tetragonal ZnRaPF (101) (space group P4/nmm), 7.6 Å film / PBEsol / surface energy γ 0.56 J/m2